At the HSE06 level, Au₃BaCu₂ (P6/mmm, #191) shows a wavenumber of the lowest-lying optical phonon at the Brillouin zone centre (negative if imaginary) of 60.27 cm-1.
According to PBEsol+U, Al₄Nb₂Nd (I4/mmm, #139) has an electronic density of states near the Fermi level (within about 0.2 eV) of 4.106 states/eV per atom, a spin polarization around the Fermi energy of 7.73 % and a largest atomic spin magnetic moment of 0.119 μB.
At the HSE06 level, BeGeNa₂O₄ (I4̄, #82) (lattice fixed to that of BeAg₂GeO₄) shows a calculated direct band gap of 5.673 eV.
At the TASK level, N (P63/mmc) (+1% biaxial strain in the (0001) plane) (remark: doubtful: the differences between the cells may be largely numerical noise or rounding) shows a conduction-band effective mass of 2.41 m_e.